Simulation summary

* CuAu-I GaAlAs2, +1.6% uniaxial strain along [001], other dimensions held: r2SCAN electron band mass 0.16 m_e